First-principles data

DFT (r2SCAN) predicts that LiVF6 (C2/m, no. 12) (+2.4% uniaxial strain along [001]) has a ρ of 2.760 g/cm^3, a mean nearest-neighbour (NN) spacing of 1.807 angstrom, a distance from vanadium to the closest atom in its first coordination shell of 1.779 angstrom and a longest V bond length in the first coordination shell of 1.780 angstrom.
DFT-PBEsol predicts that SnCdSeTe (P4mm, no. 99) has a ρ of 6.744 g/cm^3, a mean nearest-neighbour (NN) spacing of 2.850 angstrom, an a-axis length of 4.162 angstrom, a c of 6.221 angstrom and an avg. NN distance at the Cd site (3 neighbors) of 2.899 angstrom.